Calculated properties

crystal & case & theory & remark & result \\
\hline
the gas-phase dissociative ionization e⁻ + InH2Br → InHBr⁺ + H + 2 e⁻ & - & PBE0-D3(BJ)//ωB97X-D3(BJ) & not checked against measurements & thermochemical threshold energy at 0 K 10.04 eV \\
zinc-blende BP & Hf$_\text{B}$ defect, defect charge +1, Hf relaxes away from the ideal site & DFT-HSE06 & from a small supercell, whose images affect the defect strongly & distance from Hf to P (the 3 nearest P among the neighbors of Hf and of its starting site) 2.31 Å; stretching force constant between Hf and P (the 3 nearest P among the neighbors of Hf and of its starting site) 18.9 eV/Å²; distance from Hf to B (the 3 nearest B among the neighbors of Hf and of its starting site) 2.56 Å; stretching force constant between Hf and B (the 3 nearest B among the neighbors of Hf and of its starting site) 2.7 eV/Å²; distance from Hf to P (the 4th nearest P among the neighbors of Hf and of its starting site) 2.71 Å; stretching force constant between Hf and P (the 4th nearest P among the neighbors of Hf and of its starting site) 4.4 eV/Å² \\
elementary step RhCl(CO)$_2$* → RhCl(CO)* + CO* on RhAl(110) with mixed Al/Rh termination & - & harmonic transition-state theory on r²SCAN+rVV10//rev-vdW-DF2 & the same calculation in rev-vdW-DF2 missed its lab check on barriers; it probably has a faster way to split & log10 of the forward rate constant in s⁻¹ (200 °C) 10.8; log10 of the forward rate constant in s⁻¹ (300 °C) 11.2; log10 of the forward rate constant in s⁻¹ (400 °C) 11.4; log10 of the backward rate constant in s⁻¹ (300 °C, per site at unit coverages) 4.3; log10 of the reaction probability per collision from the gas (300 °C) 0.0 \\
gas-phase dissociative electron attachment e⁻ + CH2FCH=CH2 → allyl⁻ + F & parent molecule: 3-fluoropropene, allyl: allyl radical & r²SCAN-D4//ωB97X-D3(BJ) & not checked against measurements & thermochemical threshold energy at 0 K 3.58 eV \\